DFT results

formula & symmetry & case & experiment & functional & remark & result \\
\hline
iridium (001) & - & 5.8 Å film & - & PBE & - & surface energy 2.80 J/m2 \\
low quartz (silicon dioxide) & - & (0001) facet, 9.2 Å film & SiO2 (amorphous): ionisation energy = 9.4 eV & PBE & - & ionization energy 8.38 eV \\
CdZn₅S₃Se₃ & P3m1 & - & - & MACE-MPA-0+D3(BJ) (machine-learned potential) & - & bulk modulus 66 GPa \\
InGaAlP3 & Imm2 & (010) surface, 4.0 Å film & - & PBEsol & - & mean distance to the nearest neighbour 2.327 Å; distance between the film's outermost nuclei 3.295 Å; shortest distance between two atoms 2.283 Å \\
Pt₂CuAl₆ & P3̄m1 & - & - & PBE & - & lattice constant a 4.146 Å; lattice constant c 10.37 Å; density 6.620 g/cm³; mean distance to the nearest neighbour 2.546 Å; shortest distance between two atoms 2.529 Å \\
ZrTiO4 & I-4m2 & Y substituting for Zr, 1 in 5 & - & PBE & - & substitution energy 2.28 eV \\
Zn4SeS3 & Cm & - & - & Stillinger-Weber (force field) & - & energy of mixing from ZnSe and ZnS in the P63mc structure 11.61 meV/atom \\
ScCu₂AlO₄ (112̄0) & P3̄m1 & 6.0 Å film & - & LDA & - & ionization energy 4.69 eV \\
GaAlAs2 & P3m1 & - & - & PBEsol & - & volume 22.8 Å³/atom \\
Si₃CGe₂ (100) & I4̄m2 & 3.6 Å film & - & rev-vdW-DF2 & doubtful: it includes the strain energy of another functional's geometry & surface energy 0.95 J/m2 \\
Pb₃CdTe₄ (100) & C2/m & 14.6 Å film & - & PBEsol & - & ionization energy 4.18 eV \\
chromium thiophosphate & C2/m & 2D form, 1 layer & - & rev-vdW-DF2 & - & energy of formation -0.47 eV/atom \\
Sn2S3Se & Imm2 & neutral Li interstitial, 24-atom cell, from the pure elements & - & PBE+D3 & doubtful: it includes the strain energy of another functional's geometry & defect formation energy -1.83 eV \\
zinc-blende SnGe (110) & - & 6.5 Å film, hydrogen-capped & - & PBE & - & surface energy relative to the bulk and H2 molecules 0.311 J/m² \\
In₃PAsSb (010) & Imm2 & 8.7 Å film & - & r2SCAN & - & computed band gap 0.98 eV \\
AlBN₂ & Cm & neutral boron vacancy defect (VB), 32-atom cell & - & MS2 & - & net spin moment of the cell 3 μB; largest spin moment on one atom 0.622 μB \\
rock-salt BaSe & Fm-3m & (001) surface, 13.1 Å film & BaSe (cubic, Fm-3m): ionisation energy = 4.7 eV (298 K, photoelectric threshold) & PBE+rVV10L & - & ionization energy 4.24 eV \\
TaWMo₂N₄ & P3m1 & - & - & PBE & - & density of states within about 0.4 eV of the Fermi level 0.342 states/eV per atom \\
ZnSiS₃ (010) & Cc & 16.7 Å film & - & MACE-MPA-0 (machine-learned potential) & - & surface energy 0.37 J/m2 \\
rock-salt lead(II) selenide (110) & - & 13.2 Å film & bulk PbSe (rocksalt, Fm-3m): smallest direct gap = 0.29 eV (300 K) & PBE & - & computed smallest direct gap 0.972 eV \\
NbSeTe & P6₃mc & 2D form, 5 layers & - & PBE+D3(BJ) & - & cleavage energy 0.64 J/m2 \\
ferrous sulfide & P4/nmm & 2D form, 1 layer & - & MACE-MPA-0 (machine-learned potential) & doubtful: it includes the strain energy of another functional's geometry & energy of formation -0.52 eV/atom \\
lithium aluminide & I4₁/amd & magnesium substitutional on lithium (MgLi), under -0.75% of biaxial strain in the (001) plane, 1 in 16 & - & PBEsol & - & density of states within about 0.4 eV of the Fermi level 0.222 states/eV per atom \\
3R-gallium(II) selenide & - & 2D form, 1 layer & - & PBE+D3(BJ) & - & cleavage energy 0.30 J/m2 \\
HfTaZr₆Si₈ & Pm & - & - & PBE & - & energy of formation -0.87 eV/atom \\
SnPbF4 & P4/mmm & - & - & PET-MAD-S 1.6 (machine-learned potential) & - & bulk modulus 76 GPa \\
Al₂NP (112̄0) & R3m & 6.9 Å film & - & PBEsol & - & electron affinity 3.95 eV \\
ScInGa₂O₆ & P3̄m1 & - & - & PBEsol & - & elastic constant C13 141.9 GPa; elastic constant C33 277.9 GPa; elastic constant C44 99.04 GPa \\
TiMoS4 & P-6m2 & Hf substituting for Ti, 1 in 4 & - & r2SCAN+D3(BJ) & - & density of states within about 0.4 eV of the Fermi level 0.159 states/eV per atom \\
t-tellurium (0001) & - & 7.9 Å film & - & PBEsol & - & distance between the film's outermost nuclei 5.586 Å \\
InGa3Sb4 & R3m & (11-20) surface, 4.5 Å film & - & PBE & - & mean distance to the nearest neighbour 2.671 Å; distance between the film's outermost nuclei 3.146 Å; shortest distance between two atoms 2.642 Å \\
ScHO₂ & Cmc2₁ & nitrogen substitutional on oxygen (NO) (3-fold site), 25% N & - & r2SCAN & - & computed widest gap near the Fermi level 2.359 eV; computed gap between filled and empty levels 0.885 eV \\